{"formula": "Mo1 Nb1 Ti1", "sg": "P3m1", "case": "substitutional Ta impurity at the Mo site, 1-in-9 replacement", "xc": "HISS", "near-Fermi-level density of states (DOS, window half-width ≈ 0.4 eV) [states/eV per atom]": 0.777}
{"formula": "Cu1 Ir2 Sc3", "sg": "P4/mmm", "case": "neutral Sc-on-Ir antisite, 24-site supercell", "xc": "HSE12s", "near-Fermi-level density of states (DOS, window half-width ≈ 0.4 eV) [states/eV per atom]": 0.400}
{"formula": "Al1 La1 Zn1", "sg": "C2/m", "case": "neutral C interstitial, 24-site supercell", "xc": "PBEsol", "near-Fermi-level density of states (DOS, window half-width ≈ 0.4 eV) [states/eV per atom]": 0.561}
{"formula": "Hf2 Sb3 Zr3", "sg": "P6₃/mcm", "case": "neutral Sb self-interstitial, 32-site supercell", "xc": "PBEsol", "near-Fermi-level density of states (DOS, window half-width ≈ 0.4 eV) [states/eV per atom]": 0.691}